Computed values

hexagonal TiMoS₄ in No. 187, biaxial ε∥ = -3%, (0001) plane
functional: r2SCAN+D3(BJ)
strain energy per atom: 28.32 meV/atom
average of the two in-plane principal stresses (tension taken as positive): -8.401 GPa

Ge3Si5 in P3m1, -3% biaxial strain in the (0001) plane
functional: MACE-MPA-0 (machine-learned potential)
strain energy per atom: 24.24 meV/atom
average of the two in-plane principal stresses (tension taken as positive): -6.223 GPa